monoclinic sodium aluminum chromium fluoride (NaAlCrF6) (#7) was studied in GGA-PBEsol (remark: the magnetic order is undecided), where its net moment equals 0.4 μB/atom.